| Crystal | System | Method | Remark | Oxygen-17 quadrupolar coupling C_Q [MHz] |
|---|---|---|---|---|
| amorphous InGaZnO4 (cooled at 270 K/ps) | O atom (bonded to 2 In and 1 Zn; 3.01 Å from the defect) at an O vacancy (charge 0; the missing O was bonded to 2 In and 1 Zn; nearest metals Zn at 1.7 Å, In at 1.8 Å, In at 2.3 Å, Ga at 3.2 Å and Ga at 3.2 Å) | LAK on r2SCAN geometries | such values missed their lab check; a learned potential made the glass | 5.58 |